Calculations on IrAl8 (I4/mmm) with DFT-HSE06 yield a formation energy of -0.25 eV atom⁻¹.
With DFT (LDA), we obtain for Sb$_{2}$TeO$_{6}$ (Aea2, no. 41) (remark: doubtful: it includes the strain energy of another functional's geometry) a formation energy of -1.47 eV atom⁻¹.